DFT results

With PBEsol, we obtain for a monoclinic Hg₂P₃Cl(001) slab (space group C2/c) (film 7.5 angstroms in thickness) a mean NN distance of 2.371 Å, a vertical distance between the film's topmost and bottommost nuclei of 7.176 Å and a shortest nearest-neighbor distance of 2.108 Å.

With LDA, we obtain for Pb2MoWO8 (space group I-4) an orientationally averaged effective hole mass (harmonic average) of 1.355 m_0.